DFT results

r²SCAN run on Rb3BAs2 (22-1) (C2/c, no. 15) finished: surface energy per unit area = 0.2 J/m^2